Calculated properties

Q: What does one-shot HSE06 on r²SCAN+rVV10 orbitals and geometries give for a free-standing (111) film of 5 cation layers cut from monoclinic (P21/c) HfO2 (with 4 × (O replaced by 2 F) on each face per 49 Å² cell) (remark: this method missed its lab check; the k-mesh can miss a band edge)?
A: The bulk-referenced ionization potential (average of the two surfaces) is 10.70 eV.

Q: What does HSE06 on r²SCAN+rVV10 geometries give for an unsupported 6-cation-layer (001) slab cleaved from ferroelectric o-ZrO2 (Pca21) (polar along c, each face carrying 1 H2O per 27 Å² cell, with 1 H⁺ fewer on the positive face and 1 more on the negative face) (remark: this method missed its lab check; sensitive to the arrangement of H; the k-mesh can miss a band edge)?
A: The ionization energy from the bulk VBM at the positive polar surface is 7.52 eV and the ionization energy from the bulk VBM at the negative polar surface is 6.51 eV.

Task: estimate the r²SCAN+rVV10 result for a free-standing (111) film of 5 cation layers cut from polar orthorhombic (Pca21) Hf0.5Zr0.5O2 (polar axis c, Hf and Zr in alternate planes, with 1 H2O taken up on each face per 45 Å² cell) (remark: the same calculation in HSE06 missed its lab check; sensitive to the arrangement of H; the k-mesh can miss a band edge).
Answer: ionization energy from the bulk VBM at the positive polar surface 6.41 eV and ionization energy from the bulk VBM at the negative polar surface 8.15 eV